First-principles data

In2AgTiZr4(100) slab (space group I4/mcm, No. 140) / DFT-r2SCAN / E_surf 1.64 J m⁻²
τ7-Al3Fe2Si3(100) slab, without spin polarization / DFT-r2SCAN / E_surf 1.61 J m⁻²
Ga3Pt9Er2(001) slab (space group C2/c, No. 15), terminated at a different atomic plane / DFT-r2SCAN / E_surf 1.62 J m⁻²
Sr2TeS(10-14) slab (space group R-3m, No. 166) / DFT-r2SCAN / E_surf 0.36 J m⁻²
NbCr2O3(100) slab (space group P4/mmm, No. 123) / DFT-r2SCAN / E_surf 1.64 J m⁻²
HfScN2(10-14) slab (space group R-3m, No. 166) / DFT-PBEsol / E_surf 1.56 J m⁻²
Ir2In2Sr3Ba3O12(10-14) slab (space group R32, No. 155) / DFT-r2SCAN / E_surf 1.26 J m⁻²
Sn4RhHg3Ag8Te8Se8(110) slab (space group C2, No. 5) / r2SCAN+rVV10 / E_surf 0.38 J m⁻²
hafnium oxide (HfO2) (space group Pa-3, No. 205), (201) facet / DFT-r2SCAN (remark: perhaps lowered by a distortion) / E_surf 1.28 J m⁻²
InNi3Mn2(10-14) slab (space group P-3m1, No. 164) / DFT-r2SCAN / E_surf 1.59 J m⁻²
Zn3MgO4(31-3) slab (space group Cm, No. 8) / DFT-r2SCAN / E_surf 1.26 J m⁻²
ZnK4Se3(001) slab (space group P21/m, No. 11) / r2SCAN+rVV10 / E_surf 0.23 J m⁻²
W7LaCa7SbO32(101) slab (space group P-4, No. 81) / DFT-r2SCAN / E_surf 0.75 J m⁻²
HfLaSbO6(10-11) slab (space group P312, No. 149) / DFT-r2SCAN / E_surf 1.06 J m⁻²
RhBe11Se12(001) slab (space group C2, No. 5) / DFT-r2SCAN (remark: perhaps lowered by a distortion) / E_surf 0.34 J m⁻²
Hf3Sc4O12(1-20) slab (space group P-1, No. 2) / DFT-r2SCAN / E_surf 1.24 J m⁻²
magnesium sulfate (MgSO4) (space group C2/m, No. 12), (110) facet / r2SCAN+rVV10 / E_surf 0.43 J m⁻²
WTiNaRb4O3F9(10-1) slab (space group Pm, No. 6) / DFT-r2SCAN / E_surf 0.25 J m⁻²
monoclinic Sn5Cu6(111) slab / RPBE / E_surf 0.61 J m⁻²
CuPt4Ba(21-31) slab (space group P-6m2, No. 187) / DFT-r2SCAN / E_surf 1.49 J m⁻²
Mo3Zn2O8(0001) slab (space group P63mc, No. 186) / r2SCAN+U (remark: may be polar) / E_surf 1.05 J m⁻²
Al2FeTc(331) slab (space group Fm-3m, No. 225) / DFT-r2SCAN / E_surf 2.07 J m⁻²
ilmenite CdSnO3 (space group R-3), (0001) surface / DFT-r2SCAN / E_surf 0.70 J m⁻²
Sn2Ag3Si3P6(211) slab (space group I-43m, No. 217) / r2SCAN+rVV10 (remark: may be polar) / E_surf 1.08 J m⁻²